{"formula": "Mg2 Se3 Sr1", "sg": "Immm", "xc": "vdW-DF2", "CBM effective mass [m0]": 0.15}
{"formula": "Ag1 La5 S8", "sg": "F4̄3m", "xc": "r2SCAN", "CBM effective mass [m0]": 0.71}